compound  symmetry  system  method  remark  result
Pd2Al3  #164  freestanding 0.44 nm (10-10) film, conduction along [1-210] at 300 K, 4 layers of atoms, each face ending in aluminum  PBEsol + non-self-consistent spin-orbit coupling on rescaled r2SCAN geometries  not checked against measurements; very sensitive to the Fermi level  conductance per unit width in the ballistic limit 2.77 G₀/nm; ballistic Landauer conductance per cross-sectional area G/A 0.490 ×10¹⁵ S/m²; ballistic conductance per unit area relative to bulk 0.883; fraction of bulk conductivity at the same constant scattering time 0.568
TaC  #225  freestanding 0.45 nm (100) film, 2-layer slab at 300 K, current in the [001] direction  PBEsol + non-self-consistent spin-orbit coupling on rescaled r2SCAN geometries  not checked against measurements  conductance per unit width in the ballistic limit 5.84 G₀/nm; ballistic Landauer conductance per cross-sectional area G/A 1.02 ×10¹⁵ S/m²; ballistic conductance per unit area relative to bulk 1.07; fraction of bulk conductivity at the same constant scattering time 0.771
TaN  Fm-3m  free-standing 1.09 nm thick (110) film, 7 atomic layers, 300 K, current along [1-10]  RPBE on rescaled r2SCAN geometries  not checked against measurements  width-normalised ballistic conductance for a chemical potential shift of -0.2 eV 9.30 G₀/nm; width-normalised ballistic conductance for a chemical potential shift of -0.1 eV 10.0 G₀/nm; width-normalised ballistic conductance for a chemical potential shift of +0.1 eV 8.45 G₀/nm; width-normalised ballistic conductance for a chemical potential shift of +0.2 eV 8.10 G₀/nm
CoSi  #198  freestanding 0.76 nm (111) film, 12 atomic layers, inequivalent faces, top face Co-terminated and cut 0.71 Å above the next Si layer, ordered H overlayer of 3 atoms/nm² on the top face, T = 300 K, transport along [1-21]  PBEsol on rescaled r2SCAN geometries  not checked against measurements; functionals differ widely on its moments  conductance per unit width in the ballistic limit 2.14 G₀/nm; ballistic Landauer conductance per cross-sectional area G/A 0.219 ×10¹⁵ S/m²; ballistic conductance per unit area relative to bulk 2.84; fraction of bulk conductivity at the same constant scattering time 1.77; G↑/(G↑ + G↓) in the ballistic limit (↑ = majority spin) 44 %; fraction of the adsorbate-free film's ballistic conductance along the same lattice direction 0.767
PtAl2  #225  freestanding 1.46 nm (110) film, 7-layer slab at 300 K, current in the [001] direction  RPBE on rescaled r2SCAN geometries  not checked against measurements  width-normalised ballistic conductance for a chemical potential shift of -0.2 eV 13.7 G₀/nm; width-normalised ballistic conductance for a chemical potential shift of -0.1 eV 13.5 G₀/nm; width-normalised ballistic conductance for a chemical potential shift of +0.1 eV 13.3 G₀/nm; width-normalised ballistic conductance for a chemical potential shift of +0.2 eV 13.2 G₀/nm
TaSi2  #180  freestanding 0.22 nm (0001) film, 1-atomic-layer slab, [10-10] transport direction, 300 K  RPBE on rescaled r2SCAN geometries  not checked against measurements; the relaxation wasn't fully converged  conductance per unit width in the ballistic limit 5.70 G₀/nm; ballistic Landauer conductance per cross-sectional area G/A 2.00 ×10¹⁵ S/m²; ballistic conductance per unit area relative to bulk 5.67; fraction of bulk conductivity at the same constant scattering time 8.93; G↑/(G↑ + G↓) in the ballistic limit (↑ = majority spin) 50 %
TiN  #225  freestanding 1.06 nm (100) film, 5-atomic-layer slab, ordered Cl adsorption on the top side at a coverage of 5.6 × 10¹⁴ atoms/cm², conduction along [011] at 300 K  DFT-r2SCAN  not checked against measurements  conductance per unit width in the ballistic limit 15.5 G₀/nm; ballistic Landauer conductance per cross-sectional area G/A 1.13 ×10¹⁵ S/m²; ballistic conductance per unit area relative to bulk 0.901; fraction of bulk conductivity at the same constant scattering time 0.788; fraction of the adsorbate-free film's ballistic conductance along the same lattice direction 0.885
Os2Al3  #139  freestanding 0.71 nm (001) film, 5-atomic-layer slab, both surfaces Al-terminated, unrelaxed spacing of 1.26 Å to the subsurface Os layer, T = 300 K, transport along [010]  RPBE on rescaled r2SCAN geometries  not checked against measurements  conductance per unit width in the ballistic limit 4.50 G₀/nm; ballistic Landauer conductance per cross-sectional area G/A 0.487 ×10¹⁵ S/m²; ballistic conductance per unit area relative to bulk 0.907; fraction of bulk conductivity at the same constant scattering time 0.997
PdSi  #62  freestanding 1.21 nm (010) film, 7-layer slab at 300 K, current in the [100] direction  DFT-r2SCAN  not checked against measurements  width-normalised ballistic conductance for a chemical potential shift of -0.2 eV 6.91 G₀/nm; width-normalised ballistic conductance for a chemical potential shift of -0.1 eV 8.25 G₀/nm; width-normalised ballistic conductance for a chemical potential shift of +0.1 eV 7.98 G₀/nm; width-normalised ballistic conductance for a chemical potential shift of +0.2 eV 7.92 G₀/nm
Ru  #194  freestanding 1.17 nm (10-10) film, 10-atomic-layer film at 300 K, current flow parallel to [0001], two Ru-terminated surfaces with a first interlayer distance of 0.78 Å as cleaved, 8.7 H adatoms per nm² in an ordered array on the upper one  RPBE on rescaled r2SCAN geometries  not checked against measurements; functionals differ widely on its moments  width-normalised ballistic conductance for a chemical potential shift of -0.2 eV 13.9 G₀/nm; width-normalised ballistic conductance for a chemical potential shift of -0.1 eV 14.9 G₀/nm; width-normalised ballistic conductance for a chemical potential shift of +0.1 eV 13.8 G₀/nm; width-normalised ballistic conductance for a chemical potential shift of +0.2 eV 14.7 G₀/nm
Al3Hf  #139  freestanding 0.94 nm (112) film, D0_22, 4 atomic layers thick, T = 300 K, transport along [1-10]  PBEsol on rescaled r2SCAN geometries  not checked against measurements  width-normalised ballistic conductance for a chemical potential shift of -0.2 eV 4.59 G₀/nm; width-normalised ballistic conductance for a chemical potential shift of -0.1 eV 4.99 G₀/nm; width-normalised ballistic conductance for a chemical potential shift of +0.1 eV 4.41 G₀/nm; width-normalised ballistic conductance for a chemical potential shift of +0.2 eV 4.51 G₀/nm
TaAs  #109  freestanding 4.1 nm (001) film, thickness: 28 atomic layers, surfaces: nonequivalent, top termination: Ta, temperature: 300 K, current direction: less conductive in-plane <100>  DFT-r2SCAN  not checked against measurements; the relaxation wasn't fully converged; magnetic here, unlike the bulk, perhaps spuriously; its moments are unsure  conductance per unit width in the ballistic limit 7.82 G₀/nm; ballistic Landauer conductance per cross-sectional area G/A 0.148 ×10¹⁵ S/m²; ballistic conductance per unit area relative to bulk 3.62; fraction of bulk conductivity at the same constant scattering time 2.76; G↑/(G↑ + G↓) in the ballistic limit (↑ = majority spin) 45 %